Calculated properties

Calculations on gaseous AlMe2(NEtMe) (name: (ethylmethylamido)dimethylaluminium) with binary-encounter-Bethe (BEB) theory on Hartree-Fock orbitals with an ωB97M-V threshold (remark: not checked against measurements) yield a total EI cross section (70 eV) of 19.4 Å², a total EI cross section (100 eV) of 18.8 Å², a total EI cross section (200 eV) of 14.7 Å², a total EI cross section (500 eV) of 8.53 Å² and a total EI cross section (1000 eV) of 5.14 Å².
With binary-encounter-Bethe (BEB) theory on Hartree-Fock orbitals with an ωB97M-V threshold, we obtain for gaseous InMe3(OH2) (name: aquatrimethylindium) (remark: not checked against measurements) a total EI cross section (70 eV) of 16.0 Å², a total EI cross section (100 eV) of 15.7 Å², a total EI cross section (200 eV) of 12.6 Å², a total EI cross section (500 eV) of 7.57 Å² and a total EI cross section (1000 eV) of 4.64 Å².